Calculated properties

r2SCAN meta-GGA predicts that Zn$_2$CuNb (P4/mmm) has a resistivity at 300 K of 9.2 μΩ cm.
DFT (PBEsol) gives W$_5$Mo$_2$ (R$\bar{3}$m) (lattice fixed to that of Ti$_2$W$_5$) a resistivity at 300 K of 5.7 μΩ cm.
r2SCAN meta-GGA predicts that Y2RhAuAl4 (Amm2) has a resistivity at 300 K of 30.2 μΩ cm.
DFT (PBEsol) predicts that Sn$_2$GaCuBa (I4mm) has a resistivity at 300 K of 15.6 μΩ cm.
r2SCAN meta-GGA predicts that Al$_7$Cu (Fm$\bar{3}$m) has a resistivity at 300 K of 6.2 μΩ cm.
r2SCAN meta-GGA gives rhombohedral CuLaO$_3$ (-1.2% [0001] uniaxial strain) a resistivity at 300 K of 27.8 μΩ cm.
DFT (PBEsol) predicts that Sc4SnC2Sb (P-6m2) has a resistivity at 300 K of 28.9 μΩ cm.
r2SCAN meta-GGA predicts that NiLaGe$_2$ (R$\bar{3}$m) has a resistivity at 300 K of 18.8 μΩ cm.
DFT (PBEsol) gives Rh (rhodium) (P6$_3$/mmc) (biaxially strained by -2% in the (0001) plane) a resistivity at 300 K of 6.2 μΩ cm. When unstrained Rh (Fm-3m) is measured, the resistivity is 4.55 μΩ cm (273 K, electrical conductivity).
r2SCAN meta-GGA gives Cu$_3$Ni (P4/mmm) a resistivity at 300 K of 3.0 μΩ cm. In experiments on Cu0.75Ni0.25 (alloy, Fm-3m), the resistivity is 30.6 μΩ cm (polycrystal, 293 K, annealed, nominal composition).
DFT (PBEsol) predicts that W$_3$Ta (Cmcm) has a resistivity at 300 K of 4.1 μΩ cm.
r2SCAN meta-GGA gives Hf$_2$As$_3$S (P4mm) a resistivity at 300 K of 19.2 μΩ cm.
r2SCAN meta-GGA gives NbTiMo4 (Cmmm) a resistivity at 300 K of 6.6 μΩ cm.
r2SCAN meta-GGA gives ScTi4Cu (P4/mmm) a resistivity at 300 K of 63.2 μΩ cm.
r2SCAN meta-GGA gives Sn$_2$InAgBa (Imm2) a resistivity at 300 K of 36.6 μΩ cm.
r2SCAN meta-GGA gives Cu$_4$LiNb (F$\bar{4}$3m) a resistivity at 300 K of 60.4 μΩ cm.
DFT (PBEsol) predicts that RhCo2Al4 (R-3m) has a resistivity at 300 K of 14.9 μΩ cm.
DFT (PBEsol) predicts that AlZr$_2$ (I4/mcm) has a resistivity at 300 K of 49.0 μΩ cm. When AlZr2 (phase not stated) is measured, the resistivity is 80 μΩ cm (293 K).
DFT (PBEsol) gives AgCu$_2$W (P4/mmm) (lattice fixed to that of WPd$_2$Ag) a resistivity at 300 K of 16.3 μΩ cm.
r2SCAN meta-GGA predicts that MoWTaHf (Pm) (lattice fixed to that of TiTaWMo) has a resistivity at 300 K of 14.9 μΩ cm.
r2SCAN meta-GGA gives TiTa5C3 (R3) a resistivity at 300 K of 26.6 μΩ cm.
DFT (PBEsol) gives GaAgSrN (P4/nmm) a resistivity at 300 K of 26.0 μΩ cm.
DFT (PBEsol) predicts that AgPt (P4/mmm) (1 + 1 superlattice) has a resistivity at 300 K of 6.5 μΩ cm.
r2SCAN meta-GGA predicts that WNbTaSi$_6$ (Fmm2) has a resistivity at 300 K of 12.7 μΩ cm.
DFT (PBEsol) gives Y2Sb (P4/nmm) a resistivity at 300 K of 44.2 μΩ cm.
DFT (PBEsol) predicts that AlIn$_2$Zr (I4/mmm) has a resistivity at 300 K of 11.7 μΩ cm.
DFT (PBEsol) gives Mo$_3$NbHf$_2$ (R$\bar{3}$m) a resistivity at 300 K of 14.0 μΩ cm.
DFT (PBEsol) predicts that ordered W$_{0.5}$Mo$_{0.5}$Al (Pm) (lattice fixed to that of WMoNi$_2$) has a resistivity at 300 K of 12.4 μΩ cm.
DFT (PBEsol) predicts that Ni$_3$CoSi$_8$ (Pm$\bar{3}$m) has a resistivity at 300 K of 8.2 μΩ cm.
r2SCAN meta-GGA predicts that beta-lithium aluminide (remark: doubtful: two programs disagree under PBEsol) has a resistivity at 300 K of 39.4 μΩ cm. In experiments on it, the resistivity is 10 μΩ cm (NaTl type, approximate value).
r2SCAN meta-GGA gives GaPt$_7$ (Fm$\bar{3}$m) a resistivity at 300 K of 25.7 μΩ cm.
DFT (PBEsol) predicts that ZnAuZr$_2$ (P4mm) has a resistivity at 300 K of 25.1 μΩ cm.